First-principles data

## clean (111) surface of copper, tetraisopropoxohafnium adsorbed on a full inhibitor layer of butanethiol (bound by BuSH → C4H9S* + ½ H2; 6.1 per nm²), less one molecule per cell,, 1.48 nm² cell
transition-state theory on r2SCAN+rVV10 results
remark: not checked against measurements; with estimated vibrations
Arrhenius E_a for molecular desorption at 250 °C: 0.79 eV
lg(A/s⁻¹) for desorption of the undissociated molecule, T = 250 °C: 19.9
log10 of the rate constant for non-dissociative desorption in s⁻¹ at 150 °C: 10.4
log10 of the rate constant for non-dissociative desorption in s⁻¹ at 250 °C: 12.2

## clean (0001) surface of ruthenium, bis(ethylcyclopentadienyl)ruthenium adsorbed on a full inhibitor layer of hexamethyldisilazane (bound by SiMe3(NHSiMe3) → Si2C6H18N* + ½ H2; 1.9 per nm²), 1.57 nm² cell
transition-state theory on r2SCAN+rVV10 results
remark: not checked against measurements; with estimated vibrations
Arrhenius E_a for molecular desorption at 250 °C: 0.60 eV
lg(A/s⁻¹) for desorption of the undissociated molecule, T = 250 °C: 18.2
log10 of the rate constant for non-dissociative desorption in s⁻¹ at 150 °C: 11.1
log10 of the rate constant for non-dissociative desorption in s⁻¹ at 250 °C: 12.4

## a-Al2O3 (7.2 OH/nm²), (dimethylamino)dimethyl(octyl)silane adsorbed, 2.22 nm² cell
transition-state theory on HSE06-D3(BJ)//r2SCAN+rVV10 results
remark: not checked against measurements; crowded by its periodic images; one patch of a glass that a learned potential made; the slab has a lower form
Arrhenius E_a for molecular desorption at 250 °C: 1.63 eV
log10 of the rate constant for non-dissociative desorption in s⁻¹ at 150 °C: 3.2
log10 of the rate constant for non-dissociative desorption in s⁻¹ at 250 °C: 6.9
log10 of the rate constant for non-dissociative desorption in s⁻¹ at 350 °C: 9.4
log10 of the rate constant for non-dissociative desorption in s⁻¹ at 450 °C: 11.2

## amorphous Si3N4, surface groups: 4.3 NH2/nm² + 4.3 NH/nm², methoxo(methyl)bis(methylcyclopentadienyl)hafnium adsorbed on a full inhibitor layer of acetylacetone (enol) (bound by Hacac + NH2* → C5H7O2* + NH3; 3.4 per nm²), less one molecule per cell,, 1.16 nm² cell
transition-state theory on rev-vdW-DF2//r2SCAN+rVV10 results
remark: not checked against measurements; one patch of a glass that a learned potential made; the slab has a lower form; with estimated vibrations
Arrhenius E_a for molecular desorption at 250 °C: 0.69 eV
log10 of the rate constant for non-dissociative desorption in s⁻¹ at 150 °C: 10.6
log10 of the rate constant for non-dissociative desorption in s⁻¹ at 250 °C: 12.1

## bare W(110), Si2Cl6 adsorbed, 1.13 nm² cell
transition-state theory on r2SCAN+rVV10 results
remark: a lower, reacted state exists
Arrhenius E_a for molecular desorption at 250 °C: 0.76 eV
lg(A/s⁻¹) for desorption of the undissociated molecule, T = 250 °C: 17.1
log10 of the rate constant for non-dissociative desorption in s⁻¹ at 150 °C: 7.9
log10 of the rate constant for non-dissociative desorption in s⁻¹ at 250 °C: 9.7
log10 of the rate constant for non-dissociative desorption in s⁻¹ at 350 °C: 10.9
log10 of the rate constant for non-dissociative desorption in s⁻¹ at 450 °C: 11.7

## a-SiO2 (4.1 OH/nm²), MoF6 adsorbed on a full inhibitor layer of butylphosphonic acid (bound by BuPO3H2 + OH* → PC4H10O3* + H2O; 3.4 per nm²), less one molecule per cell,, 1.45 nm² cell
transition-state theory on rev-vdW-DF2//r2SCAN+rVV10 results
remark: not checked against measurements; one patch of a glass that a learned potential made; the slab has a lower form; with estimated vibrations
Arrhenius E_a for molecular desorption at 400 °C: 0.71 eV
log10 of the rate constant for non-dissociative desorption in s⁻¹ at 250 °C: 11.2
log10 of the rate constant for non-dissociative desorption in s⁻¹ at 400 °C: 12.7

## a-HfO2 (6.7 OH/nm²), thiophene adsorbed, 1.19 nm² cell
transition-state theory on ωB97M-V//r2SCAN+rVV10 results
remark: not checked against measurements; one patch of a glass that a learned potential made
Arrhenius E_a for molecular desorption at 250 °C: 0.75 eV
log10 of the rate constant for non-dissociative desorption in s⁻¹ at 150 °C: 6.9
log10 of the rate constant for non-dissociative desorption in s⁻¹ at 250 °C: 8.6
log10 of the rate constant for non-dissociative desorption in s⁻¹ at 350 °C: 9.8
log10 of the rate constant for non-dissociative desorption in s⁻¹ at 450 °C: 10.6

## Mo(110), with half a layer of O in threefold hollows (2×1), Mo(CO)6 adsorbed, 1.12 nm² cell
transition-state theory on r2SCAN+rVV10 results
remark: not checked against measurements
Arrhenius E_a for molecular desorption at 250 °C: 0.83 eV
lg(A/s⁻¹) for desorption of the undissociated molecule, T = 250 °C: 18.7
log10 of the rate constant for non-dissociative desorption in s⁻¹ at 150 °C: 8.7
log10 of the rate constant for non-dissociative desorption in s⁻¹ at 250 °C: 10.7
log10 of the rate constant for non-dissociative desorption in s⁻¹ at 350 °C: 11.9
log10 of the rate constant for non-dissociative desorption in s⁻¹ at 450 °C: 12.8